First-principles data

1. Ir(CH2CHCHCH2)Cp adsorbed on Ir(211) precovered with 7.7 CO per nm², 1.82 nm² cell: optB88-vdW//rev-vdW-DF2 (remark: the same calculation in rev-vdW-DF2 missed its lab check on clean surfaces) formation energy (against Ir(CH2CHCHCH2)Cp(g)) -2.95 eV, change in adsorbate binding energy from the clean surface (positive = weakened, negative = strengthened) 1.34 eV
2. clean (101̄0) facet of GaN, ordered monolayer of the amine C10H6F17N (R-NH2 → RNH2*, R = 1H,1H,2H,2H-perfluorodecyl), 2.03 molecules per nm², 1 per cell: BEEF-vdW on rev-vdW-DF2 geometries (remark: not checked against measurements; protons moved, so the layer isn't quite the equation's product) grafting energy per molecule from the vapour onto the ungrafted surface (favourable when negative) -2.63 eV